Computed values

Compound; Symmetry; Functional; Computed E_g^dir [eV]; Computed band gap including spin-orbit coupling [eV]
barium vanadium nitride (Ba2VN3); Cmcm; hybrid DFT (HSE06); 1.92; 1.80